Computed values

compound, space group, case, functional, remark, "theoretical tensile strength, taken at the first true-stress peak [GPa]", ε_eng at peak tensile stress [%], relative change in ideal tensile strength (ITS) compared with the undoped material [%]
Cu, Fm-3m, "ordered alloy with Sc on 1 of 16 Cu sites, neutral Cu15Sc cell of symmetry Im-3m, in tension along [110], other stresses relaxed", PBEsol, not checked against measurements; earlier instabilities weren't tested, 4.29, 6.2, -24.4
Ru, P6₃/mmc, "ordered Al-for-Ru substitution (1 per 16 Ru sites), neutral Ru15Al cell of symmetry P-6m2, in tension along [0001], other stresses relaxed", r2SCAN, "not checked against measurements; run without spin, though a magnetic state lies lower at the highest stress; earlier instabilities weren't tested; the pure host has one before its peak", 33.9, 12.5, -25.4